Task: estimate the RPBE//rev-vdW-DF2 result for the reaction Al(N(CH3)2)2* → Al(N(CH3)2)* + N(CH3)2* on Al-terminated θ-CuAl2(001) precovered with 13.7 O per nm² (1.46 nm² cell) (remark: the surface itself rearranges; the layer rearranges into a lower form than its reference; the layer has a lower arrangement that the search missed; the saddle has no imaginary mode on a rigid slab; may include a further rebuilding of the surface).
Answer: reverse barrier height, E$_{b}$,rev, from products at infinite separation on the surface 0.75 eV

Task: estimate the r2SCAN with a full core hole result for a random O atom in amorphous multicomponent oxide with In, Ga and Zn cations in a mole ratio of 2:1:1 (free of defects) (remark: such values missed their lab check; a learned potential made the glass).
Answer: 5-site mean of the normalised first moment M$_{1}$/M$_{0}$ of the O K-edge XAS for absorbers bonded to 4 In (528–548 eV integration window, 1 eV broadening, calibrated against the measured ZnO peak) 538.25 eV and centroid of the O K-edge X-ray absorption spectrum from 528 to 548 eV, broadened by 1 eV, aligned to the experimental peak of ZnO and averaged over the 3 O sites coordinated by 1 In and 2 Ga 538.63 eV

Q: What does r2SCAN+rVV10 give for the reaction Si-O + H2O → Si-OH + H-O of one molecule with one Si-O bond in Zn$_{2}$SiO$_{4}$ in the amorphous state (for a representative 1.62 Å bond between the Si under attack (bound to 4 O) and the leaving-group O (bound to 1 Si and 2 Zn, at 120° and 141° to the bond)) (remark: a learned potential made the glass; other bonds change too; the highest of 2 saddles; rough, as the saddle's unstable mode wasn't resolved; the attacked bond doesn't fully break)?
A: The ΔZPE‡ relative to the separated gas molecule and glass host is 0.04 eV.

Q: What does r2SCAN meta-GGA give for vacancy-compensated Ca-doped Pca2₁ HfO$_{2}$, Ca on 3.12% of cation sites and vacancies on 1.56% of O sites (epitaxially strained to the (111) plane of the polar phase at -3% biaxial strain, in its own lowest-energy orientation, single Hf$_{31}$CaO$_{63}$ SQS) (remark: not checked against measurements)?
A: The shortest cell edge in the pseudocubic setting is 4.998 angstrom, the length of the middle pseudocubic axis is 5.024 angstrom and the longest pseudocubic axis is 5.184 angstrom.

Task: estimate the transition-state theory on PBE0-D3(BJ) with Lindemann falloff result for the gas-phase reaction Al(N(CH3)2)2(iPr-amd) → Al(CH3CH(CH3)NC(CH2)NCH(CH3)CH3)(N(CH3)2) + HN(CH3)2 (iPr-amd: N,N'-diisopropylacetamidinate) (remark: the same calculation in ωB97M-V missed its lab check on main-group rates; the saddle lies below the separated products).
Answer: log10 k (s⁻¹) at 300 °C in 100 Pa N$_{2}$ -3.4

Q: What does one-shot HSE06 on r2SCAN+rVV10 orbitals and geometries give for an unsupported 4-cation-layer slab model of the rutile (P42/mnm) SnO$_{2}$ (110) surface (pristine surfaces, 2D lattice optimized, areas of the initial as-cut cell) (remark: not checked against measurements)?
A: The specific surface energy (mean of both faces) is 1.2 J m⁻² and the energy relative to bulk rutile (P42/mnm) is 394.1 meV per cation.

Task: estimate the scalar-relativistic r2SCAN result for an isolated pair of neutral Ag and La atoms (lowest electronic state found).
Answer: energy difference ΔE between the second-lowest and lowest electronic configurations found at a separation of 0.4 Å 0.94 eV, energy difference ΔE between the second-lowest and lowest electronic configurations found at a separation of 0.45 Å 0.58 eV, energy difference ΔE between the second-lowest and lowest electronic configurations found at a separation of 0.5 Å 0.07 eV, energy difference ΔE between the second-lowest and lowest electronic configurations found at a separation of 0.6 Å 0.41 eV, energy difference ΔE between the second-lowest and lowest electronic configurations found at a separation of 0.7 Å 0.58 eV and energy difference ΔE between the second-lowest and lowest electronic configurations found at a separation of 0.8 Å 0.14 eV

Task: estimate the GGA-PBEsol result for HfO$_{2}$ (polar orthorhombic, Pca2_1) co-doped with Al on 6.25% and Y on 6.25% of cation sites, with charge-compensating vacancies on 3.12% of the O sublattice (relaxed lattice parameters and positions (zero stress), one Hf$_{28}$Al$_{2}$Y$_{2}$O$_{62}$ SQS, no configurational averaging) (remark: not checked against measurements; the polar phase is strongly distorted; uncertain, as one strain is very soft).
Answer: arithmetic mean of the Voigt and Reuss bulk moduli 126 GPa and G$_{VRH}$ 39 GPa

Task: estimate the r2SCAN with HSE06 band edges result for a manganese-for-silicon substitution ($\mathrm{Mn_{Si}}$) in ordered Ge$_{0.25}$Si$_{0.75}$ in P-4m2 (chemically ordered alloy, 2g lattice site, coordination shell of 2 Si and 2 Ge with mean radius 2.38 Å) (remark: this method missed its lab check).
Answer: highest stable charge state 1 e and lowest charge state that is stable -1 e

Q: What does B3LYP-D4/C-PCM give for the second transition state in the aqueous cleavage of the Si-H bond of Si(GeH3)F2-H (a cluster model of SiGe) by F⁻ (3 further explicit waters, etchant at 1 mol/L, associative path; at this point: Si-O forms and Si-F breaks)?
A: The length of the Si–H bond to the leaving group is 1.483 angstrom, the magnitude of the imaginary wavenumber is 33 cm^-1, the bond-forming Si–O distance is 3.295 angstrom and the angle of the bond being formed to the leaving-group bond is 88 deg.

Task: estimate the PBEsol (partly with r2SCAN force constants) + T-matrix and Boltzmann transport result for a gold-for-aluminum substitution ($\mathrm{Au_{Al}}$) in alpha-Al$_{2}$O$_{3}$ in R-3c (charge state -2, off-center Au, free-carrier scattering neglected, defect concentration 1×10²⁰ cm⁻³) (remark: the same calculation in r2SCAN missed its lab check on dopants that give free carriers; the defect's scattering is probably a little low).
Answer: average rate of phonon scattering by defects at 2 THz 130 ns⁻¹, average rate of phonon scattering by defects at 3 THz 74 ns⁻¹, average rate of phonon scattering by defects at 4 THz 47 ns⁻¹, average rate of phonon scattering by defects at 6 THz 140 ns⁻¹, average rate of phonon scattering by defects at 8 THz 190 ns⁻¹ and average rate of phonon scattering by defects at 12 THz 230 ns⁻¹

Task: estimate the r2SCAN meta-GGA result for an O atom (bonded to 2 In and 1 Ga; 3.28 Å from the defect) at an O vacancy (charge 0; the missing O was bonded to 1 In, 1 Ga and 1 Zn; nearest metals Ga at 1.5 Å, Zn at 1.7 Å, In at 2.1 Å, Ga at 2.8 Å and Ga at 3.3 Å) in amorphous InGaZnO4 of low density (5.53 g/cm³) (remark: such values missed their lab check; a learned potential made the glass).
Answer: C_Q(¹⁷O) 4.61 MHz and quadrupole asymmetry parameter η 0.38